Sc5BiTe4 [Immm, orthorhombic] by DFT-LDA => mean density of states in a window of roughly ±0.2 eV centred on EF 0.696 states/eV per atom
K5AuI4 [I4/mmm], neutral K vacancy (next to 6 I), 30-atom cell by SCAN+rVV10 => total magnetic moment per cell 1 μB, highest spin magnetic moment among all atomic sites 0.273 μB